We ran r²SCAN on r²SCAN+rVV10 geometries on a C atom (in C2H6GaO3; bonded to 3 H and Ga) of the adsorbed product of the step O-GaMe2* + O3 → O-GaMe(OOOMe)* (earlier: GaMe3 binds at O-H and loses Me as CH4) on hydroxylated α-cristobalite SiO2(101) (single silanols, 4.9 OH/nm²) (at a coverage of 0.61/nm²) (remark: the product may have lower forms) and found that its Q_Bader of C (ground state) is -0.47 e, its atoms-in-molecules (AIM) charge on C with the core vacancy present and its charge counted is -1.23 e and its increase in the adsorbate's Bader electron population with the core hole (an overestimate of the charge transfer) is 0.14.
When a C atom (bonded to 3 H and N; one of 2 alike) of intact adsorbed SiH3(NMe2) on Mo(110)-(2×1) with 0.5 ML of O in threefold hollow sites (at a coverage of 0.89/nm²) is calculated with r²SCAN on r²SCAN+rVV10 geometries (remark: at best metastable, as a reacted form is lower), the Q_Bader of C (ground state) is 0.37 e.
When a C atom (bonded to O and W; one of 6 alike) of intact adsorbed W(CO)6 on fluorinated monoclinic HfO2(-111), with 18.3 F per nm² (coverage 0.76 per nm²) is calculated with r²SCAN on r²SCAN+rVV10 geometries (remark: the surface is metastable, as it has a lower form; a bond of the surface opens), the Q_Bader of C (ground state) is 0.91 e, the atoms-in-molecules (AIM) charge on C with the core vacancy present and its charge counted is 0.37 e, the increase in the adsorbate's Bader electron population with the core hole (an overestimate of the charge transfer) is 0.05 and the range of initial-state C 1s core-level shifts among like atoms (max − min) is 0.58 eV.